Within MACE-MPA-0 (machine-learned potential), GeSi₂O₆ (space group #5) ([100] axis strained uniaxially by +2.4%) is found to have an elastic strain energy of 1.716 meV atom⁻¹ and a uniaxial stress (tension positive) of 1.679 GPa.

A sheet of Hf3S2Se2Te2 (+0.5% biaxial strain in its plane) was studied in PBEsol, where its elastic strain energy equals 0.369 meV atom⁻¹ and its average in-plane stress (tensile positive) equals 0.363 N/m.

Ti3Nb3Al2C4 (space group P-3m1) (+2% biaxial strain in the (0001) plane, other dimensions held) was studied in PET-OMAD-S (machine-learned potential), where its elastic strain energy equals 12.32 meV atom⁻¹ and its mean in-plane normal stress in the tension-positive convention equals 7.360 GPa.

In₂GaAs₂Sb (space group #8) (-0.8% isotropic strain within the (100) plane) was studied in r2SCAN, where its elastic strain energy equals 1.312 meV atom⁻¹ and its mean in-plane normal stress in the tension-positive convention equals -0.911 GPa.

palladium (Pd) (space group #225) ([111] axis strained uniaxially by +1%) was studied in MEAM (force field), where its elastic strain energy equals 0.861 meV atom⁻¹ and its uniaxial stress (tension positive) equals 1.874 GPa.

PbSn₄SeTe₄ (space group #139) (+2% (001) biaxial strain, out-of-plane dimension fixed) was studied in PBEsol, where its elastic strain energy equals 9.584 meV atom⁻¹ and its mean in-plane normal stress in the tension-positive convention equals 2.397 GPa.

Ga₃AsSb₂ (space group #44) (+2.4% (001) biaxial strain, out-of-plane dimension fixed) was studied in MACE-MPA-0 (machine-learned potential), where its elastic strain energy equals 10.26 meV atom⁻¹ and its mean in-plane normal stress in the tension-positive convention equals 2.356 GPa.

Within r2SCAN, ordered Sn₀.₁₂₅Ge₀.₁₂₅Si₀.₇₅ (space group #38) (+1.6% [010] uniaxial strain, lateral dimensions fixed) is found to have an elastic strain energy of 2.894 meV atom⁻¹ and a uniaxial stress (tension positive) of 2.639 GPa.

Within PET-OMat-S (machine-learned potential), MnCoNi₂ intermetallic (space group #47) (+1.5% isotropic strain within the (010) plane) is found to have an elastic strain energy of 2.394 meV atom⁻¹ and a mean in-plane normal stress in the tension-positive convention of 2.128 GPa.

Within MACE-MPA-0 (machine-learned potential), the lanthanum yttrium aluminum oxide LaYAl₂O₆ (space group #155) (-2.4% isotropic strain within the (0001) plane) is found to have an elastic strain energy of 18.00 meV atom⁻¹ and a mean in-plane normal stress in the tension-positive convention of -11.45 GPa.

tetragonal BaTiO3 (space group P4mm) (+1% uniaxial strain along [001], other dimensions held) was studied in PBE, where its elastic strain energy equals 0.201 meV atom⁻¹ and its uniaxial stress (tension positive) equals 0.859 GPa.

Within PET-OMat-S+D3(BJ) (machine-learned potential), ordered InTe₀.₁₂₅S₀.₁₂₅Se₀.₇₅ (space group #160) (-3% (0001) biaxial strain, out-of-plane dimension fixed) is found to have an elastic strain energy of 14.79 meV atom⁻¹ and a mean in-plane normal stress in the tension-positive convention of -2.839 GPa.

BaFe2HfO6 (space group R3) (-2% biaxial strain in the (10-10) plane) was studied in SevenNet-l3i5 (machine-learned potential), where its elastic strain energy equals 6.515 meV atom⁻¹ and its mean in-plane normal stress in the tension-positive convention equals -4.256 GPa.

Within PBE, ordered Ba₀.₅Sr₀.₅HfO₃ (space group #123) (+1.6% isotropic strain within the (001) plane) is found to have an elastic strain energy of 7.706 meV atom⁻¹ and a mean in-plane normal stress in the tension-positive convention of 5.404 GPa.

ScInN2 (space group R-3m) (-3.6% biaxial strain in the (0001) plane) was studied in PBEsol, where its elastic strain energy equals 46.77 meV atom⁻¹ and its mean in-plane normal stress in the tension-positive convention equals -18.33 GPa.

Within PET-OMat-S (machine-learned potential), ordered Si₀.₅Ge₂.₅N₄ (space group #6) (+1.5% isotropic strain within the (001) plane) is found to have an elastic strain energy of 5.726 meV atom⁻¹ and a mean in-plane normal stress in the tension-positive convention of 4.938 GPa.